Calculated properties

| compound | space group | case | method | remark | result |
|---|---|---|---|---|---|
| tetragonal BeGeAs$_{2}$ | No. 122 | (211) facet | r2SCAN meta-GGA | - | surface energy 1.0 J/m² |
| hexagonal Ba$_{3}$MgTe$_{2}$S$_{3}$ | No. 193 | - | r2SCAN+rVV10 | - | shear elastic modulus 17 GPa; Young's modulus E 44 GPa |
| rhombohedral Cr$_{2}$O$_{3}$ | No. 167 | temperature: 600 | r2SCAN+U | without scattering by spins | largest eigenvalue of κ$_{lat}$ (r2SCAN+U, phonon BTE, T = 600 K) 27.03 W m⁻¹ K⁻¹; directionally averaged isotopically pure lattice thermal conductivity κ$_{lat}$ at 600 K from the Boltzmann transport equation with r²SCAN+U 23.73 W m⁻¹ K⁻¹; κ$_{ph}$,a (600 K, r2SCAN+U BTE) 21.85 W m⁻¹ K⁻¹; lattice thermal conductivity along the b axis at 600 K (BTE, r2SCAN+U) 21.85 W m⁻¹ K⁻¹; lattice thermal conductivity along the c axis at 600 K (BTE, r2SCAN+U) 27.03 W m⁻¹ K⁻¹ |
| trigonal CoNi$_{3}$Be$_{5}$ | No. 156 | - | r2SCAN meta-GGA | - | formation enthalpy -0.3 eV per atom |